First-principles data

La-Sc-In compound LaSc5In4 (space group P4/mmm)
functional: DFT (r2SCAN)
C_abs/V of a small sphere in water (400–700 nm): 16 μm²/μm³
C_abs/V of a small sphere in water (700–1350 nm): 5.0 μm²/μm³

NiCu5Zn6 (space group Immm)
functional: DFT (r2SCAN)
C_abs/V of a small sphere in water (400–700 nm): 28 μm²/μm³
C_abs/V of a small sphere in water (700–1350 nm): 1.5 μm²/μm³

ScHf2P2 (scandium hafnium phosphide) (space group P4/mbm)
functional: DFT (r2SCAN)
C_abs/V of a small sphere in water (400–700 nm): 14 μm²/μm³
C_abs/V of a small sphere in water (700–1350 nm): 4.8 μm²/μm³

YPd4Au5 (space group C2/m)
functional: DFT (r2SCAN)
C_abs/V of a small sphere in water (400–700 nm): 18 μm²/μm³
C_abs/V of a small sphere in water (700–1350 nm): 5.4 μm²/μm³

Ba-Sr-Mg compound BaSr4Mg5 (space group P4/mmm)
functional: DFT (r2SCAN)
C_abs/V of a small sphere in water (400–700 nm): 33 μm²/μm³
C_abs/V of a small sphere in water (700–1350 nm): 10 μm²/μm³

PdAsSe3 (space group P21/m)
functional: r²SCAN+rVV10
C_abs/V of a small sphere in water (400–700 nm): 14 μm²/μm³
C_abs/V of a small sphere in water (700–1350 nm): 5.3 μm²/μm³

Pt-Zn-In compound Pt12ZnIn3 (space group P4/mmm)
functional: DFT (r2SCAN)
C_abs/V of a small sphere in water (400–700 nm): 12 μm²/μm³
C_abs/V of a small sphere in water (700–1350 nm): 4.5 μm²/μm³

ScHf2Pd4Si4 (scandium hafnium palladium silicide) (space group Immm)
functional: DFT (r2SCAN)
C_abs/V of a small sphere in water (400–700 nm): 13 μm²/μm³
C_abs/V of a small sphere in water (700–1350 nm): 4.6 μm²/μm³

PdGe4 (space group P4/nbm)
functional: r²SCAN+rVV10
C_abs/V of a small sphere in water (400–700 nm): 9.7 μm²/μm³
C_abs/V of a small sphere in water (700–1350 nm): 2.9 μm²/μm³

CaNiRuGe2 (space group I-4m2)
functional: DFT (r2SCAN)
C_abs/V of a small sphere in water (400–700 nm): 16 μm²/μm³
C_abs/V of a small sphere in water (700–1350 nm): 6.9 μm²/μm³

Fe-Ni-Pt compound FeNiPt2 (space group P4/mmm)
functional: DFT (r2SCAN)
C_abs/V of a small sphere in water (400–700 nm): 11 μm²/μm³
C_abs/V of a small sphere in water (700–1350 nm): 4.2 μm²/μm³

Hf-Zn compound Hf5Zn (space group P4/mmm)
functional: DFT (r2SCAN)
C_abs/V of a small sphere in water (400–700 nm): 17 μm²/μm³
C_abs/V of a small sphere in water (700–1350 nm): 5.8 μm²/μm³

W-Cr-Ir compound WCr4Ir (space group F-43m)
functional: DFT (r2SCAN)
C_abs/V of a small sphere in water (400–700 nm): 9.4 μm²/μm³
C_abs/V of a small sphere in water (700–1350 nm): 2.5 μm²/μm³

Mg2Cu3Al2 (space group R-3m)
functional: DFT (r2SCAN)
C_abs/V of a small sphere in water (400–700 nm): 13 μm²/μm³
C_abs/V of a small sphere in water (700–1350 nm): 5.4 μm²/μm³

La-Au-Ga compound LaAu4Ga4 (space group P42/nmc)
functional: DFT (r2SCAN)
C_abs/V of a small sphere in water (400–700 nm): 13 μm²/μm³
C_abs/V of a small sphere in water (700–1350 nm): 3.8 μm²/μm³

Fe-Ni compound FeNi2 (space group Cmcm)
functional: DFT (r2SCAN)
C_abs/V of a small sphere in water (400–700 nm): 14 μm²/μm³
C_abs/V of a small sphere in water (700–1350 nm): 4.1 μm²/μm³

HfRhCu4 (space group F-43m)
functional: DFT (r2SCAN)
C_abs/V of a small sphere in water (400–700 nm): 13 μm²/μm³
C_abs/V of a small sphere in water (700–1350 nm): 5.5 μm²/μm³

Zr4CP2N (space group P-3m1)
functional: DFT (r2SCAN)
C_abs/V of a small sphere in water (400–700 nm): 15 μm²/μm³
C_abs/V of a small sphere in water (700–1350 nm): 5.3 μm²/μm³

LaMg3Zn (space group P21/m)
functional: DFT (r2SCAN)
C_abs/V of a small sphere in water (400–700 nm): 17 μm²/μm³
C_abs/V of a small sphere in water (700–1350 nm): 4.0 μm²/μm³

BiP2O6 (space group Cmcm)
functional: DFT (r2SCAN)
C_abs/V of a small sphere in water (400–700 nm): 0.39 μm²/μm³
C_abs/V of a small sphere in water (700–1350 nm): 11 μm²/μm³

Sc-Co compound ScCo5 (space group F-43m)
functional: DFT (r2SCAN)
C_abs/V of a small sphere in water (400–700 nm): 13 μm²/μm³
C_abs/V of a small sphere in water (700–1350 nm): 3.5 μm²/μm³

Ti-Mo-Ga compound Ti6MoGa (space group P-6m2)
functional: DFT (r2SCAN)
C_abs/V of a small sphere in water (400–700 nm): 13 μm²/μm³
C_abs/V of a small sphere in water (700–1350 nm): 3.6 μm²/μm³

Y4Ni2SnGe4 (yttrium nickel tin germanide) (space group C2/m)
functional: DFT (r2SCAN)
C_abs/V of a small sphere in water (400–700 nm): 14 μm²/μm³
C_abs/V of a small sphere in water (700–1350 nm): 5.1 μm²/μm³

W-Mo compound WMo3 (space group Cmcm)
functional: DFT (r2SCAN)
C_abs/V of a small sphere in water (400–700 nm): 9.2 μm²/μm³
C_abs/V of a small sphere in water (700–1350 nm): 4.8 μm²/μm³

Sr2Pd6AlAs (strontium palladium aluminum arsenide) (space group R-3m)
functional: DFT (r2SCAN)
C_abs/V of a small sphere in water (400–700 nm): 21 μm²/μm³
C_abs/V of a small sphere in water (700–1350 nm): 5.0 μm²/μm³

Cr-Ni compound CrNi5 (space group P-62m)
functional: DFT (r2SCAN)
C_abs/V of a small sphere in water (400–700 nm): 14 μm²/μm³
C_abs/V of a small sphere in water (700–1350 nm): 3.0 μm²/μm³

Y2Cu7Al3 (space group P2/m)
functional: DFT (r2SCAN)
C_abs/V of a small sphere in water (400–700 nm): 25 μm²/μm³
C_abs/V of a small sphere in water (700–1350 nm): 4.7 μm²/μm³

CaMgPd5P2 (calcium magnesium palladium phosphide) (space group P4/mmm)
functional: DFT (r2SCAN)
C_abs/V of a small sphere in water (400–700 nm): 19 μm²/μm³
C_abs/V of a small sphere in water (700–1350 nm): 3.9 μm²/μm³

dipalladium silicide (Pd2Si) (space group Pnma)
functional: DFT (r2SCAN)
C_abs/V of a small sphere in water (400–700 nm): 15 μm²/μm³
C_abs/V of a small sphere in water (700–1350 nm): 5.4 μm²/μm³

Sc2Ni5GaB2 (space group P4/mbm)
functional: DFT (r2SCAN)
C_abs/V of a small sphere in water (400–700 nm): 16 μm²/μm³
C_abs/V of a small sphere in water (700–1350 nm): 7.7 μm²/μm³

V2Ru5Ir (space group Cm)
functional: DFT (r2SCAN)
C_abs/V of a small sphere in water (400–700 nm): 5.9 μm²/μm³
C_abs/V of a small sphere in water (700–1350 nm): 2.6 μm²/μm³

Sc-Ni-Rh-Sn compound Sc3Ni2RhSn3 (space group P-62m)
functional: DFT (r2SCAN)
C_abs/V of a small sphere in water (400–700 nm): 12 μm²/μm³
C_abs/V of a small sphere in water (700–1350 nm): 3.7 μm²/μm³